Simulation summary

LDA+SOC run on InLiO (P4/mmm), -2.25% biaxial strain in the (001) plane, other dimensions held finished: density of states within about 0.2 eV of the Fermi energy = 0.151 states/eV per atom, mean carrier speed at the Fermi energy = 7.710 10⁵ m/s